Crystal	System	Functional	Remark	Result
S replacing Cu at the coincident-site interface formed by Al-terminated θ-CuAl₂(001) and O-terminated α-quartz SiO₂(0001)	A = 1.08 nm² per solute, coincidence lattice of 3:5 surface meshes, azimuthal rotation 15°, SiO₂ strained by 3.5% and -0.4%	r2SCAN meta-GGA	not checked against measurements; an idealized interface, with no sites tried inside the SiO2; the partner has distorted; the conductor would break within itself first; the fracture surfaces are metastable; the bare oxygen-rich face may have a lower form	free-surface segregation energy from its most stable form, off the lattice sites beside an empty Cu site, in bulk CuAl2 (negative if bound) (solute on the CuAl2 fracture surface) -2.15 eV
θ-CuAl₂(001) (Al-terminated)/WC-type TaN(0001) (N-terminated) CSL interface with Cl in place of Cu	A = 1.08 nm² per solute, coincidence lattice of 3:15 surface meshes, azimuthal rotation 15°, TaN strained by 0.1% and -3.7%	r2SCAN meta-GGA	not checked against measurements; an idealized interface, with no sites tried inside the TaN; the fracture surfaces are metastable; may depend strongly on the coverage; the conductor would break within itself first	free-surface segregation energy from its most stable form, off the lattice sites beside an empty Cu site, in bulk CuAl2 (negative if bound) (solute on the CuAl2 fracture surface) -4.50 eV
S substituting for Cu at the coincidence interface of Al-terminated θ-CuAl2(001) with Ti(0001)	1.08 nm² of interface per solute atom, supercell with 3:15 surface cells, rotation angle 15°, in-plane strains in Ti of 0.1% and -3.6%	r2SCAN meta-GGA	not checked against measurements; an idealized interface, with no sites tried inside the Ti; the partner has distorted; the host has moments that may be an artifact; the interface was relaxed in a higher electronic state; the conductor would break within itself first; the fracture surfaces are metastable	free-surface segregation energy from its most stable form, off the lattice sites beside an empty Cu site, in bulk CuAl2 (negative if bound) (solute on the Ti fracture surface) -4.06 eV